Computed values

Within PBEsol, neutral Li in an interstitial position in cubic spinel CoO4V2 (28-atom supercell) (remark: doubtful: the result may have an error that comes from the set-up or the analysis) is found to have a net spin magnetic moment per cell of 4.259 μB.
the NiAs-type STi (10-10) surface (5.5 Å thin film) was studied in PBE (remark: doubtful: it includes the strain energy of another functional's geometry), where its E_surf equals 0.9 J/m^2.
Within LDA, AsIn2Sb in P-4m2, No. 115 (remark: doubtful: it includes the strain energy of another functional's geometry) is found to have an energy of mixing ΔE_mix (reference states: InSb and InAs, both in space group F-43m) of 21.40 meV per atom.
Within MACE-MPA-0 (machine-learned potential), Se at the I position in Ca3I3P in I4132, No. 214 (1 in every 12 substituted) is found to have a substitution energy E_sub of 0.4 eV.